First-principles data

VRuRhZn [F-43m, cubic]
functional: r2SCAN
D(E) averaged from about 0.2 eV below to about 0.2 eV above E$_F$: 0.208 states/eV per atom
Fermi-surface average of v$_F$: 2.574 10⁵ m/s

HgIn$_4$As$_4$Se [R3m, rhombohedral], (11-20) facet, d$_{slab}$ = 8.6 Å
functional: r2SCAN+D3(BJ)+SOC
remark: doubtful: it includes the strain energy of another functional's geometry
E$_{surf}$: 0.59 J/m2

MoCo$_3$ [Pmmn, orthorhombic], (100) facet, d$_{slab}$ = 8.0 Å
functional: MS0
remark: doubtful
magnetic moment: 0.68 Bohr magnetons per atom

ordered GaAlTe$_{2.5}$Se$_{0.5}$ [P1, triclinic]
functional: HSE06
CBM effective mass: 0.24 m_0

HfRuFeGa [F-43m, cubic], (110) facet, d$_{slab}$ = 4.3 Å
functional: HISS
D(E) averaged from about 0.2 eV below to about 0.2 eV above E$_F$: 0.318 states/eV per atom
spin polarization around the Fermi energy: 1.52 %
largest local magnetic moment (spin contribution): 3.209 μB

La2Pd2Ge [P4/mbm], (100) surface, 11.3 Å film
functional: PBEsol
calculated E$_{gap}$: 0.00 eV

Gd2CuS2Te2O14 [P-1], neutral O vacancy (site 1 of 7), 42-atom cell
functional: DD-RSH-CAM
remark: doubtful
calculated width of the largest electronic gap close to E$_F$: 6.462 eV

Cs$_2$TlSb [P2$_1$/m, monoclinic]
functional: PBEsol
Hill shear modulus: 5.07 GPa
E$_{VRH}$: 13.28 GPa
Poisson's ratio (Hill): 0.310
polycrystalline longitudinal sound velocity: 1.884 km s⁻¹
shear sound speed (polycrystalline): 0.990 km s⁻¹

chalcopyrite MgSiP2 [I-42d], Rh substituting for Si, 1 in 10
functional: LDA
remark: doubtful
M$_{tot}$ per cell: 0.041 μB
largest local magnetic moment (spin contribution): 0.013 μB

TaNbO$_5$ [P2$_1$/m, monoclinic], (010) facet, d$_{slab}$ = 5.7 Å
functional: r2SCAN
EA: 3.71 eV

Pd$_3$Ni$_5$ [Cmmm, orthorhombic]
functional: r2SCAN
D(E) averaged from about 0.4 eV below to about 0.4 eV above E$_F$: 1.165 states/eV per atom
spin polarization around the Fermi energy: -75.02 %
largest local magnetic moment (spin contribution): 0.881 μB

Hf3Cu4Si4 [C2/m], In substituting for Si (3-fold site), 1 in 12
functional: SG4
D(E) averaged from about 0.4 eV below to about 0.4 eV above E$_F$: 0.385 states/eV per atom

MnFe2PtNi2 [P4mm], neutral Fe vacancy (next to 4 Fe, 4 Ni and 4 Pt), 54-atom cell
functional: PBEsol
remark: not the ground state
D(E) averaged from about 0.4 eV below to about 0.4 eV above E$_F$: 1.017 states/eV per atom
spin polarization around the Fermi energy: -28.63 %
M$_{tot}$ per cell: 91.05 μB
largest local magnetic moment (spin contribution): 3.271 μB

Zr$_2$TaSeS$_4$Te [Cm, monoclinic]
functional: rVV10
K$_0$: 35 GPa

Ba$_2$Ag$_6$As$_5$ [I4/mmm, tetragonal], (101) facet, d$_{slab}$ = 8.9 Å
functional: r2SCAN
D(E) averaged from about 0.2 eV below to about 0.2 eV above E$_F$: 0.362 states/eV per atom

Ni$_6$AgCu [P-1, triclinic]
functional: HSE06
calculated E$_{gap}$: 0.00 eV

Sc$_5$As$_4$S [I4/m, tetragonal], $\mathrm{Sb_{As}}$ center, site fraction 1/16
functional: r2SCAN+SOC
remark: doubtful: it includes the strain energy of another functional's geometry
ΔE$_{sub}$: 1.39 eV

Pd$_4$Au$_3$, (001) thin film, t$_{film}$ ≈ 10 Å, surface ∥ parent {110}_cubic
functional: LDA
vacuum work function: 5.17 eV

Hf2SnS3Se3 [P3m1], Pb substituting for Sn, 1 in 4
functional: rMS-RPBEl
remark: doubtful: it includes the strain energy of another functional's geometry
ΔE$_{sub}$: 1.35 eV

YFe$_2$GeP [I4mm, tetragonal], (100) facet, d$_{slab}$ = 5.8 Å
functional: HSE06
remark: doubtful
vacuum work function: 3.85 eV

ordered Mg$_{0.5}$Zn$_{0.5}$GaAlO$_4$ [Imm2, orthorhombic], $\mathrm{H_{i}}$ (q = 0) center, 28-atom supercell
functional: PBE0
calculated width of the largest electronic gap close to E$_F$: 3.366 eV
calculated energy separation between the highest filled and lowest empty states: 3.366 eV
M$_{tot}$ per cell: 1 μB
largest local magnetic moment (spin contribution): 0.341 μB

TaRu$_3$Al$_2$ [P4/mmm, tetragonal], (110) facet, d$_{slab}$ = 8.7 Å
functional: mBEEF
remark: doubtful
D(E) averaged from about 0.2 eV below to about 0.2 eV above E$_F$: 0.660 states/eV per atom

CaHBr$_2$ [P-1, triclinic], $\mathrm{Te_{Br}}$ center (site 2 of 2), site fraction 1/16
functional: PBEsol
remark: doubtful: the cell isn't fully relaxed
M$_{tot}$ per cell: 1 μB
largest local magnetic moment (spin contribution): 0.587 μB

Sc$_4$Zn$_3$Si [R-3m, rhombohedral], (10-10) facet, d$_{slab}$ = 4.0 Å
functional: HSE06
vacuum work function: 3.48 eV